Calculated properties

crystal & symmetry & theory & calculated largest eigenvalue gap in the neighborhood of the Fermi level [eV] & calculated gap between the highest occupied and lowest unoccupied levels [eV] \\
\hline
CsHgNaTe2 & I-4m2 & HSE06 & 1.147 & 1.147 \\